Computed values

crystal, symmetry, theory, incompressibility [GPa], observed
As2SbSe6, C2/c, r2SCAN+rVV10, 29, -
Ge2Nb3, P4/mbm, r2SCAN+rVV10, 191, -
B3CoMo3, Cmcm, DFT (r2SCAN), 327, -
BeSe (beryllium selenide), P6_3/mmc, r2SCAN+rVV10, 94, BeSe (F-43m): bulk modulus = 92.2 GPa
AsIrS, Pca2_1, DFT (r2SCAN), 182, -
CeCu2Se4Tl2, C2/m, DFT (r2SCAN), 36, -
C15 NaPt2, Fd-3m, DFT (r2SCAN), 139, -
O9V4Zn2, C2/m, r2SCAN+U, 185, -
Sr2AuIn3, Cm, r2SCAN+rVV10, 49, -
In2SbSe, P4/mmm, r2SCAN+rVV10, 62, -
Al2GaTe3, C2/m, r2SCAN+rVV10, 22, -
Li2NiTiO4, P2/m, r2SCAN+U, 131, -
Bi2O2S (bismuth oxysulfide), Pnnm, r2SCAN+rVV10, 67, -
Co3NbTi2, Imma, DFT (r2SCAN), 172, -
Pd4PrSb2, P4_2/mnm, DFT (r2SCAN), 123, -
Cd4STe3, Pmn2_1, r2SCAN+rVV10, 47, -
Sn2Te3, C2/m, r2SCAN+rVV10, 14, -
Mg2BiN, R-3m, DFT (r2SCAN), 76, -
GeO6Te2, P2_1/c, DFT (r2SCAN), 39, -
O8Pb3Sr2, P6_3mc, DFT (r2SCAN), 88, -
C4N6, Cmce, r2SCAN+rVV10, 12, -
CoNdSi3, I4mm, DFT (r2SCAN), 126, -
LiNi9O10, P-1, DFT (r2SCAN), 204, -
Ga2O4V, Imma, r2SCAN+U+rVV10, 204, -
α-NaVO3, C2/c, r2SCAN+rVV10, 37, -
InPd3Sr3, Cmcm, DFT (r2SCAN), 49, -
As3LaZn3, Pnma, DFT (r2SCAN), 70, -
polar orthorhombic zirconium oxide, -, DFT (r2SCAN), 205, "ZrO2 (ZrO2 type, 7-coordinated, P21/c): bulk modulus = 210 GPa"
GaSi3Ti2, C2, DFT (r2SCAN), 138, -
BaAuZn2Ge, I4mm, DFT (r2SCAN), 64, -
Al2SeTe, P-6m2, r2SCAN+rVV10, 28, -
CrIn3O6, R-3, DFT (r2SCAN), 179, -